[HSE] rhombohedral Hg4MgSe2Te3 (R3m) (remark: doubtful: it includes the strain energy of another functional's geometry): E_f = -0.47 eV/atom
[PET-MAD-S 1.6 (machine-learned potential)] tetragonal At2Cl2Cs2Ge (I4/mmm): E_f = -1.42 eV/atom
[rev-vdW-DF2] Sc6S2Se2Te5 (C2/m): E_f = -1.47 eV/atom
[SCAN] orthorhombic C3Si2 (Imm2): calculated band gap E_g = 0.00 eV
[rSCAN] SrPd2O6 (P-31m) (remark: doubtful: it includes the strain energy of another functional's geometry): E_f = -0.95 eV/atom
[HSE] cubic Co2NbSi (Fm-3m): DOS near E_F (about ±0.2 eV) = 0.220 states/eV per atom, spin polarization P close to the Fermi level = 86.33 %, maximum local spin moment = 1.536 Bohr magnetons
[r²SCAN] tetragonal AlFe7 (I4/mmm): DOS near E_F (about ±0.2 eV) = 0.492 states/eV per atom, spin polarization P close to the Fermi level = -32.62 %, maximum local spin moment = 2.698 Bohr magnetons
[rVV10] RePt2SSe5 (P3m1) (remark: without LO-TO splitting): highest phonon wavenumber at q = 0 (without LO–TO splitting) = 296 cm⁻¹